LDA gives a 2D sheet of Zn2PBr (P3m1) (thickness 1 layer) (remark: doubtful) an ionization potential (IP) of 4.47 eV.

PBEsol gives BaSeO3(010) (P2_1/m) (film 11.3 angstroms in thickness) an ionization potential (IP) of 6.14 eV.